Computed values

According to r2SCAN meta-GGA, an O atom (bonded to 3 Ga; 2.91 Å from the defect) at interstitial H (charge +1; as a hydroxyl; nearest metals Ga at 2.4 Å, Zn at 2.4 Å, Ga at 2.6 Å, Ga at 3.1 Å and Ga at 3.2 Å) in amorphous ternary oxide containing gallium and zinc in a mole ratio of 5 to 1 (remark: not checked against measurements; a learned potential made the glass; without the cell's charged background, about 0.2 eV higher per unit of positive charge; with the core hole its sign may differ) has an initial-state O 1s binding-energy shift (relative to its element's mean in the defect-free film) of 0.30 eV and an initial-state O 1s binding-energy shift (relative to the same atom without the defect) of 0.87 eV.

According to transition-state theory on HSE06-D3(BJ)//r²SCAN+rVV10, bis(ethylbenzene)molybdenum adsorbed on a full inhibitor layer of acetylacetone (enol) (bound by Hacac + OH* → C5H7O2* + H2O; 3.6 per nm²), less one molecule per cell, on amorphous Al2O3 surface with an OH density of 7.2 nm⁻² (1.11 nm² cell, gas at 10 Pa) (remark: not checked against measurements; crowded by its periodic images; one patch of a glass that a learned potential made; the slab has a lower form; with estimated vibrations) has a log10 of the equilibrium fractional coverage by the intact molecule, ignoring reactions (250 °C) of -7.7.

At the r²SCAN+rVV10 level, non-polar orthorhombic (Pbcn) HfO2 with Gd on 6.25% of the cation sites and Ta on 6.25% of the cation sites (stress-free, one quasi-random Hf28Gd2Ta2O64 cell) shows an effective coordination number of O of 2.8 and a mean bond length of O of 2.078 Å.

At the LAK with a full core hole on r²SCAN geometries level, an O atom (of a hydroxyl; neighbours Zn at 2.00 Å (which has 5 O), Zn at 2.07 Å (4 O), In at 2.16 Å (6 O); H at 0.994 Å; 0.99 Å from the defect) at interstitial H (charge +1; as a hydroxyl; nearest metals Zn at 2.3 Å, Zn at 2.4 Å, Zn at 2.5 Å, In at 2.5 Å and In at 2.7 Å) in amorphous InGaZnO4 (1 eV broadening, energy scale calibrated to ZnO's measured peak) (remark: not checked against measurements; a learned potential made the glass) shows a peak cross-section of the O K-edge absorption (1st of 2 peaks) of 1.11 Mb and a peak cross-section of the O K-edge absorption (2nd of 2 peaks) of 1.28 Mb.

At the harmonic transition-state theory on r²SCAN+rVV10//rev-vdW-DF2 level, the reaction RhHF5* → RhF5* + H* on Rh(111) (remark: the same calculation in rev-vdW-DF2 missed its lab check on barriers; the slab's lower magnetic state isn't used) shows a log10 of the forward rate constant in s⁻¹ (200 °C) of 12.9, a log10 of the forward rate constant in s⁻¹ (300 °C) of 12.9, a log10 of the forward rate constant in s⁻¹ (400 °C) of 12.9 and a log10 of the backward rate constant in s⁻¹ (300 °C, per site at unit coverages) of 4.9.

At the ωB97M-V//ωB97X-D3(BJ) level, gaseous IrCl2Br2 (name: dibromodichloroiridium) (remark: not checked against measurements) shows an anion vertical detachment energy of 4.89 eV.

At the optB88-vdW//rev-vdW-DF2 level, the dissociation of adsorbed HCOOH into adsorbed COOH and H on Cl-precovered Mo(110) (8.9 Cl atoms per nm²) (1.12 nm² cell) (remark: not checked against measurements; the layer rearranges into a higher form than its reference, and a lower one may exist) shows a reaction energy (each species adsorbed separately) of 0.34 eV.

According to HSE06 (partly with r²SCAN force constants) + T-matrix and Boltzmann transport, C on the Ga site in beta-Ga2O3 (tetrahedral Ga site, charge +1, C relaxed off the site, no free-carrier scattering, averaged over directions) (remark: the same calculation in r2SCAN missed its lab check on dopants that give free carriers; the defect's scattering is probably a little low) has a lattice thermal conductivity at 300 K (1e17 defects/cm³) of 16.2 W/(m K), a lattice thermal conductivity at 300 K (1e18 defects/cm³) of 16.2 W/(m K), a lattice thermal conductivity at 300 K (1e19 defects/cm³) of 15.8 W/(m K), a lattice thermal conductivity at 300 K (1e20 defects/cm³) of 13.1 W/(m K) and a lattice thermal conductivity at 300 K (1e21 defects/cm³) of 7.17 W/(m K).

At the RPBE//r²SCAN+rVV10 level, the reaction O-AlMe(OiPr)* + H → O-Al(OiPr)(CH2)* + H2 (hydrogen abstraction by a radical; following O-H* + AlMe2(OiPr) → O-AlMe(OiPr)* + CH4; the grafted Al is bonded to one O and one OH of the surface) on α-cristobalite SiO2(101) with 4.9 single silanols per nm² (1.63 nm² cell) (remark: not checked against measurements) shows an adsorption energy before reaction (negative if bound) of 0.08 eV, a reaction energy (from the separated reactants to the separated products) of -0.17 eV, a reaction energy (from the separated reactants to the adsorbed products, before desorption) of -0.15 eV and a desorption energy of the gaseous product of -0.02 eV.

According to rev-vdW-DF2, an adlayer of CH3C on Si-terminated C54-TiSi2(111) (1.36 nm² cell) (remark: the surface itself rearranges) has a work function (7.3 per nm²) of 3.85 eV, a mean Bader charge per adsorbate (7.3 per nm²) of -1.73 e, a work function (9.5 per nm²) of 3.69 eV, a mean Bader charge per adsorbate (9.5 per nm²) of -1.70 e, a work function (11.0 per nm²) of 3.59 eV and a mean Bader charge per adsorbate (11.0 per nm²) of -1.63 e.

At the PBEsol on HSE06 geometries level, the B–Fe complex (B_{Si}–Fe_{i}) in diamond cubic Si (charge +1, spin 2, about Cs symmetry, nucleus: Si with 4 Si at 2.36 to 2.42 Å and 1 Fe at 2.74 Å, 2.74 Å from the atom with the most spin) shows a net spin on the atom (in its Voronoi cell) of 0.029 electrons.

At the TASK on r²SCAN+rVV10 geometries level, a Pca2_1 ZrO2(111) ferroelectric capacitor with Mo(111) electrodes under short-circuit boundary conditions (6 cation planes thick, bcc Mo strained to fit the film, abrupt single-domain model, polarization counted from cubic fluorite) (remark: the same calculation in HSE06 missed its lab check; the electrode is strained by up to 6.8%) shows an electron barrier (interface that the polarization points away from) of 0.95 eV, an electron barrier (interface that the polarization points toward) of 1.36 eV, a hole barrier (interface that the polarization points away from) of 4.16 eV and a hole barrier (interface that the polarization points toward) of 3.75 eV.